Calculated properties

NaSnF$_{2}$Br [P2$_{1}$/m] | HSE (remark: doubtful: it includes the strain energy of another functional's geometry) | formation energy -2.09 eV per atom
MnFe$_{2}$Co$_{4}$Pd$_{2}$ [P3m1], substitutional Ga impurity at the Co site (GaCo) (next to 9 Co and 3 Pd), 25% Ga | vdW-DF-C09 | density of states within about 0.4 eV of the Fermi level 1.125 states/eV per atom | spin polarisation near the Fermi level -27.74 % | net spin moment of the cell 11.98 μB | largest spin moment on one atom 2.790 μB
SrCaY4O8 [Amm2] | r²SCAN | elastic Debye temperature 449.6 K
Ga$_{2}$AlB$_{5}$N$_{8}$ [Pm], neutral vacant B site (VB) (site 2 of 5), 32-atom cell | r²SCAN | net spin moment of the cell 1 μB | largest spin moment on one atom 0.434 μB
La$_{3}$Ag$_{3}$In [P$\bar{1}$], (010) face, 11.2 Å film | r²SCAN | surface energy 0.73 J/m²
Co$_{5}$Pd [P4/mmm], (110) face, 3.6 Å film | GGA-PBEsol | mean distance to the nearest neighbour 2.335 Å | distance between the film's outermost nuclei 1.998 Å | shortest distance between two atoms 2.286 Å
Ga2B3N5 [Cm] | GW (G0W0@r²SCAN) | calculated widest gap near the Fermi level 4.090 eV | calculated gap between filled and empty levels 4.090 eV
MnAu2Zn [Fm-3m], (110) surface, 6.6 Å film | r²SCAN+rVV10 | surface energy 1.29 J/m²
Au8Ag2InSn [C2/m] | r²SCAN | volume 18.3 Å³ per atom
ordered Cd$_{0.4}$Zn$_{0.6}$S [Cm], (010) face, 7.8 Å film | Stillinger-Weber (force field) | surface energy 1.06 J/m²
α-RuP$_{4}$ [P2$_{1}$/c], (010) face, 11.6 Å film | HSE | electron affinity 4.60 eV
Ca$_{2}$LaNbO$_{6}$ [R3], substitutional Hf impurity at the Nb site (HfNb), 1 in 4 | r²SCAN | net spin moment of the cell 1 μB | largest spin moment on one atom 0.177 μB